{"compound": "CdTa2O6", "space_group": "Imm2", "system": "on the lattice of ZnTa2O6", "method": "HSE06", "computed E_gap [eV]": 4.41}
{"compound": "SnPbTi₂O₆", "space_group": "I4mm, no. 107", "method": "MN15-L", "hole effective mass (harmonic mean over directions) [m_0]": 0.659}
{"compound": "TaRh", "space_group": "P4/mmm, no. 123", "method": "LDA", "mean atomic volume [Å3/atom]": 15.1}
{"compound": "BaCa₂S₃", "space_group": "Immm, no. 71", "method": "PBEsol", "bulk modulus B0 [GPa]": 54}